First-principles data

Crystal  Space group  Case  Functional  Formation energy per atom [eV per atom]  lab value
In2Ga2O3(AsO4)2  P321  -  r²SCAN+rVV10  -1.63  -
orthorhombic LaFeSi2  Cmcm  -  r²SCAN  -0.58  -
rhombohedral LuAl26B54  R-3m  -  PBEsol  -0.09  -
monoclinic CaCu2TiO4  P2/c  -  r²SCAN  -2.29  -
rhombohedral HeNi2Si4  R-3m  no spin  r²SCAN  -0.06  -
monoclinic Zr14O3N13  Pm  -  PBEsol  -2.08  -
ReB2-type OsB2  -  -  r²SCAN  -0.22  -
LuScAs2  R-3m  -  r²SCAN  -1.64  -
rhombohedral GeSe  R3m  -  PBEsol  -0.25  GeSe (Pnma): formation enthalpy = -50.3 kJ/mol (298.15 K, fluorine combustion calorimetry)
hexagonal BaCaSi  P-62m  -  r²SCAN+rVV10  -0.49  -
Rb2GdScO4  Pc  -  r²SCAN  -2.82  -
orthorhombic NaLiCuPO4  C2221  -  HSE06  -2.00  -
trigonal Tl2Ca(CN2)2  P-3m1  -  r²SCAN+rVV10  -0.42  -
Ni4Cu4GaAl7  P-43m  -  r²SCAN  -0.43  -
monoclinic LiZn8GaSe2S8  Pm  no spin  r²SCAN+rVV10  -0.95  -
monoclinic KCoMnTe2  Cc  -  r²SCAN  -0.61  -
monoclinic V2W3O14  P21/m  -  r²SCAN+D4  -2.39  -
Hf5S8  R-3m  -  r²SCAN  -1.78  -
Ba3Ir2O9  P63/mmc  -  r²SCAN  -1.88  -
orthorhombic DyRuSi  Pnma  -  r²SCAN  -0.89  -
NiP  Cmc21  -  r²SCAN  -0.46  -
PrNi4B  P6/mmm  -  r²SCAN  -0.37  -
tetragonal Ta49Si23  P422  -  r²SCAN  -0.56  -
Zr36Ni11BiN12  Pmm2  -  r²SCAN  -0.96  -
cubic SrCu7O12  Im-3  -  r²SCAN  -0.85  -
Cu2HgGeTe2S2  Fmm2  -  r²SCAN+rVV10  -0.20  -
triclinic Ag4AuRu3(SO4)8  P-1  -  HSE06  -1.07  -
trigonal SrCa2GeS4  P31  -  r²SCAN  -1.90  -
tetragonal Ag2MgGeS4  I-42m  -  r²SCAN  -0.63  -
hexagonal La2Os3Zn  P63/mmc  -  r²SCAN  -0.10  -
trigonal NaSr3Mn4O12  P-3m1  -  r²SCAN  -2.38  -
Hf13Mo3N16  R3m  -  r²SCAN  -1.61  -